{"compound": "BPdPt₂(1 0 0) surface", "space_group": "Cmcm", "system": "film 8.4 angstroms in thickness", "method": "HSE12s", "work function [eV]": 5.17}
{"compound": "Ba₂PdSr(0 1 0) surface", "space_group": "Immm", "system": "film 9.1 angstroms in thickness", "method": "GGA-PBEsol", "work function [eV]": 2.35}
{"compound": "AsSn₂Te(112̄0) surface", "space_group": "R3̄m", "system": "film 6.3 angstroms in thickness", "method": "v2-sregTM", "work function [eV]": 4.56}
{"compound": "SbTi₅(0 1 0) surface", "space_group": "Cmmm", "system": "film 6.5 angstroms in thickness", "method": "r²SCAN", "work function [eV]": 4.56}
{"compound": "Ag₂Al₂Cu(101̄1) surface", "space_group": "R3̄m", "system": "film 9.9 angstroms in thickness", "method": "r²SCAN", "work function [eV]": 4.12}
{"compound": "Co₄FeNi₃(112̄0) surface", "space_group": "R3m", "system": "film 3.7 angstroms in thickness", "method": "GAM", "work function [eV]": 4.23}
{"compound": "CuPd₂Sc₃(1 1 0) surface", "space_group": "P4/mmm", "system": "film 9.2 angstroms in thickness", "method": "r²SCAN", "work function [eV]": 3.53}
{"compound": "NNp₂Sb(112̄0) surface", "space_group": "R3̄m", "system": "film 6.7 angstroms in thickness", "method": "GGA-PBEsol", "work function [eV]": 3.25}